Computed values

Calculations on C13H11NO5 [P-1] with r2SCAN+rVV10 yield a shear modulus of 5.7 GPa, a Young's modulus of 15.2 GPa, a Poisson ratio of 0.34, a density of 1.53 g/cm³, a hydrostatic bulk modulus of 13.0 GPa and a universal anisotropy index of 16.